First-principles data

Crystal  Symmetry  System  Theory  Remark  Result
rhombohedral CuCN$_{2}$  R$\bar{3}$m, #166  -  r²SCAN  -  density of electronic states g(E) within roughly 0.2 eV on either side of the Fermi level 0.483 states/eV per atom; average band velocity magnitude at E$_{F}$ 3.926 10⁵ m/s
tetragonal RbSiO  I4/mmm, #139  -  GGA-PBEsol  -  density of electronic states g(E) within roughly 0.2 eV on either side of the Fermi level 0.198 states/eV per atom
trigonal AuNi$_{2}$InSn$_{4}$  P$\bar{3}$m1, #164  -  vdW-DF3-opt2  -  density of electronic states g(E) within roughly 0.2 eV on either side of the Fermi level 0.422 states/eV per atom
rhombohedral MgLa$_{2}$CoO$_{6}$  R$\bar{3}$, #148  -  r²SCAN  -  density of electronic states g(E) within roughly 0.2 eV on either side of the Fermi level 0.511 states/eV per atom; spin polarization near the Fermi level -100 %; largest on-site spin moment 0.765 μB
tetragonal CoCuAs  P4/nmm, #129  -  HSE06  doubtful: the cells may be in different spin or electronic states, so their differences needn't come from the stated change  density of electronic states g(E) within roughly 0.2 eV on either side of the Fermi level 0.199 states/eV per atom
rhombohedral Zr$_{6}$CSn  R$\bar{3}$, #148  -  MS-B86bl  -  density of electronic states g(E) within roughly 0.2 eV on either side of the Fermi level 0.908 states/eV per atom
trigonal Ba$_{2}$NiAg$_{3}$Si$_{2}$  P3m1, #156  at 6 GPa  r2SCAN-L  -  density of electronic states g(E) within roughly 0.2 eV on either side of the Fermi level 0.430 states/eV per atom
cubic Pb$_{2}$CoPO$_{6}$  Fm$\bar{3}$m, #225  -  LDA  -  density of electronic states g(E) within roughly 0.2 eV on either side of the Fermi level 0.427 states/eV per atom; spin polarization near the Fermi level -92.01 %; largest on-site spin moment 2.721 μB
FeRhNi4  Amm2  -  r²SCAN  -  density of electronic states g(E) within roughly 0.2 eV on either side of the Fermi level 0.755 states/eV per atom; spin polarization near the Fermi level -68.46 %; largest on-site spin moment 3.132 μB
orthorhombic RuCo$_{5}$Cu$_{2}$  Immm, #71  -  GGA-PBEsol  -  density of electronic states g(E) within roughly 0.2 eV on either side of the Fermi level 1.245 states/eV per atom; spin polarization near the Fermi level -43.30 %; largest on-site spin moment 1.552 μB
orthorhombic MoN  Pnma, #62  -2.4% uniaxial strain along [001], other dimensions held  GGA-PBEsol  -  density of electronic states g(E) within roughly 0.2 eV on either side of the Fermi level 0.412 states/eV per atom; energy difference ΔE with respect to the unstrained lattice 10.37 meV atom⁻¹; uniaxial stress (tension positive) -14.25 GPa
monoclinic IrNiCu$_{3}$Al$_{5}$  Cm, #8  +4.5% shear strain between [100] and [010]  OFR2  -  density of electronic states g(E) within roughly 0.2 eV on either side of the Fermi level 0.316 states/eV per atom